Formula	Space group	System	Theory	Remark	Magnetic moment [μB/atom]
BaFeTeO6	P312	(11-20) surface, 7.6 Å film	r2SCAN+rVV10	-	0.44
Cs2IrFCl5	I4mm	(100) surface, 7.1 Å film	hybrid DFT (HSE06)	-	0.11
BaVSn$_{2}$F$_{8}$	P-1	-	HISS	-	0.25
Ta$_{2}$VMn$_{3}$	P6$_{3}$/mmc	-	GAM	doubtful	0.72
CoNi$_{2}$Cu$_{2}$	I4mm	-	DFT (PBEsol)	-	0.51
VCr$_{4}$Al	-	film, in (101) orientation,, ~8 Å thick	DFT (r2SCAN)	doubtful	0.53
RhNiCu$_{4}$	P4/mmm	(110) slab, 3.6 Å thick layer	DFT (PBEsol)	-	0.14
Sc$_{2}$MnRh$_{3}$	Cmmm	(100) slab, 6.5 Å thick layer	HSEsol	-	0.80
BaFe$_{2}$H$_{6}$	-	film, in (10-11) orientation,, around 9 Å in thickness, indices relative to the ordered structure's axes	DFT (PBEsol)	-	0.54
FeCo$_{2}$Pt$_{3}$Ni$_{2}$	P4mm	-	SOGGA	-	1.11
NbV$_{4}$Fe$_{5}$	P4/mmm	-	MS1	-	0.24
Ni$_{4}$Cu	I4/m	(110) slab, 3.9 Å thick layer	HSE12s	doubtful: the cells may be in different spin or electronic states, so their differences needn't come from the stated change	0.80
CsCuF$_{3}$	P4/mbm	(101) slab, 10.0 Å thick layer	DFT (r2SCAN)	-	0.20
La$_{2}$PdCuO$_{6}$	-	film, in (11-20) orientation,, ~8 Å thick	MGGAC	-	0.06
Co$_{6}$BSnPb	F-43m	-	rSCAN	-	1.00
MnTe$_{2}$S$_{6}$	C2/m	nanosheet, 1-layer slab	DFT (LDA)	-	0.33
TiMnRhGe	-	film, in (110) orientation,, thickness ≈ 13 Å, Pb substituted for the outermost Ge	DFT (PBEsol)	-	0.20
IrCo	Pnma	(100) slab, 9.1 Å thick layer	HISS	-	1.73
Hf$_{2}$VPt	P4/mmm	(110) slab, 6.9 Å thick layer	DFT (PBEsol)	doubtful	0.42
TiCu$_{2}$	-	film, in (10-10) orientation,, thickness ≈ 7 Å, Co substituted for the outermost Cu	DFT (PBEsol)	-	0.16
V5Te4	I4/m	-	BEEF-vdW	doubtful	0.90
CuMnBiSe$_{3}$	P2$_{1}$/m	-	hybrid DFT (HSE06)	not the ground state	0.83
VGaF6	P-1	-	DFT (PBEsol)	-	0.25
NpFe$_{2}$Si$_{2}$	I4/mmm	(100) slab, 3.9 Å thick layer	DFT (PBEsol)	-	0.16